rev-vdW-DF2//r2SCAN+rVV10 predicts that the reaction Hf* + 4 F* + H2(g) → Hf vacancy + HfHF3(g) + HF(g) at a top Hf atom (originally bonded to 6 F) on HfOF2 (amorphous) (A = 1.39 nm² per surface cell) (remark: r2SCAN+rVV10 missed its lab check on which materials etch; one site of one small amorphous model) has an overall reaction energy per atom removed of 4.33 eV. r2SCAN+rVV10 predicts that the band of the O-H stretch of hydrogen-bonded OH bonded to two Hf (3 modes per cell) at the reacting site before the step O-H* + TiCl4 → O-TiCl3* + HCl on hydroxylated m-HfO2(-111) surface (OH coverage: 2.3 nm⁻² terminal, 2.3 nm⁻² bridging) (A_cell = 1.3 nm²) has a mean length of the stretching bonds of 0.997 Å, a Cartesian force constant between the bond's two atoms (along the bond) of 34.0 eV/Å² and a hydrogen-bond length from H to O of 1.73 Å. r2SCAN meta-GGA predicts that Ni substituting for Co at the Σ5 (310)[001] symmetric tilt grain boundary in fluorite CoSi2 (Co substitutional site, 0.2 Å off the boundary plane, 1 solute/0.89 nm²) (remark: not checked against measurements) has a segregation energy from a substitutional site in bulk CoSi2 (negative if bound) of -0.13 eV. G0W0@ωB97X-D3(BJ)//ωB97X-D3(BJ) gives gaseous FeCl(CO) (name: carbonylchloroiron) (remark: not checked against measurements) a binding energy of occupied level 13 (counted from the highest, with levels of like energy grouped) of 23.4 eV and a binding energy of occupied level 14 (counted from the highest, with levels of like energy grouped) of 35.6 eV. TASK on r2SCAN geometries gives crystalline GaP (F-43m) containing 6.25 Te_P impurities per hundred P sites (1.5×10²¹ cm⁻³) (periodic dopants in charge state q = 0, undoped lattice parameters from r2SCAN, w/o SOC) (remark: the same calculation in HSE06 missed its lab check) a calculated change in the band gap (undoped host with as many electrons in jellium) of -0.051 eV. r2SCAN+rVV10 predicts that a 4-atom Fe cluster on α-cristobalite SiO2(101) with 2.4 OSiMe3 and 2.4 OH per nm² (lowest flat-lying form) (remark: a lower flat form between the capping groups may have been missed; the flat form isn't level) has a shortest Fe-Fe distance within the cluster of 2.28 Å, a shortest distance to a surface H atom of 2.27 Å, a net Bader charge on the cluster of 0.09 e, a net Hirshfeld spin moment on the cluster of 13.8 μB and an adhesion energy against the free cluster frozen in this shape (positive if bound) of 0.63 eV. r2SCAN meta-GGA predicts that a Zn atom (bonded to 4 O; 3.92 Å from the defect) at an O vacancy holding one H (charge -1; as H on metal; the missing O was bonded to 4 Zn; nearest metals Zn at 1.7 Å, Zn at 2.0 Å, Zn at 2.3 Å, Zn at 2.7 Å and Zn at 3.3 Å) in amorphous Ga-Zn oxide (Ga:Zn = 1:2) (remark: such values missed their lab check; a learned potential made the glass; it may ionize in a larger cell; metals trap two of the electrons, and in HSE06 such forms are almost never as stable as charge +1; includes a lasting rearrangement of the glass) has a quadrupole coupling C_Q of ⁶⁷Zn of -16.7 MHz and a field-gradient asymmetry η of 0.53. RPBE + transition-state theory with a kT/h prefactor predicts that GeO2/Ge(001) interface with a nearby oxygen vacancy (1.9 Å into the amorphous GeO2 from interface 1, total charge 0, reaction: Ge-Ge + HF → Ge-F + H-Ge) (remark: one path at one site in one model; an end point may not be fully relaxed; not checked against measurements) has a log10 of the zero-point-corrected forward rate per second (at 125 °C) of -4.9 and a log10 of the zero-point-corrected forward rate per second (at 400 °C) of 2.6. HSE06-D3(BJ)//r2SCAN+rVV10 predicts that the reaction Zr(CH3COO)4* + 4 H* (on O) → Zr vacancy holding 4 H + Zr(CH3COO)4(g) at a top Zr atom (originally bonded to 6 O) on bare monoclinic ZrO2(-111) (1.33 nm² cell) (remark: not checked against measurements; a state may be metastable) has a desorption energy of the etch product of 5.58 eV. r2SCAN on r2SCAN+rVV10 geometries predicts that a C atom (bonded to H and 2 O, and to O of the surface) of intact adsorbed HCOOH on clean hexagonal La2O3(0001) (θ = 0.83 nm⁻²) (remark: at best metastable, as a reacted form is lower; a bond of the surface opens) has a Bader charge of C (ground state) of 1.62 e. ωB97M-V//ωB97X-D3(BJ) gives gaseous W(CO)3(NMe3) (name: tricarbonyl(trimethylamine)tungsten) (remark: not checked against measurements) an adiabatic electron affinity of 0.75 eV. ωB97M-V/SMD//B3LYP-D4 predicts that the 2nd TS of Mo-O scission in MoO3 wet etching (etchant HF, water solvent, cluster model MoO2(OH)-OMoO2OH) (no further explicit waters, etchant at 1 mol/L, a path on which the metal first binds the new group; at this point: Mo-O breaks) has an intrinsic atomic orbital charge on the central Mo of 2.03 e and an intrinsic atomic orbital charge on the leaving O of -0.63 e.